crystal & system & method & remark & nearest-neighbor distance from adsorbate Ru to surface Ru [Å] & smallest bond length between C of the adsorbate and Ru of the surface [Å] & smallest bond length between O of the adsorbate and Ru of the surface [Å] & largest Ru-C bond length inside the adsorbate [Å] & largest C-O bond length inside the adsorbate [Å] & d_Ru–O of the adsorbed species [Å] \\
\hline
Ru(CO)$_{4}$ on Ru(0001) with 5.0 preadsorbed O atoms per nm² & 1.59 nm² cell & rev-vdW-DF2 & a ligand is bound by another atom than usual & 2.60 & 2.08 & 2.16 & 1.97 & 1.25 & 2.34 \\